r2SCAN run on orthorhombic ordered Mg0.5Cd0.5As2 (F222, orthorhombic) finished: modulus of elasticity in shear = 21 GPa, E = 55 GPa